1. monoclinic hafnium dioxide, (Zr_Hf + Sn_Hf) complex, charge -1, spin 1/2, about C1 symmetry, nucleus: Hf with 7 O at 2.06 to 2.23 Å, 4.0 Å from the atom with the most spin: r2SCAN on HSE06 geometries (remark: this charge is never the stable one; the isotropic part lacks core polarization) isotropic hyperfine coupling constant of ¹⁷⁷Hf 6.53 MHz, ¹⁷⁷Hf anisotropic hyperfine parameter b (A∥ = a + 2b) 0.75 MHz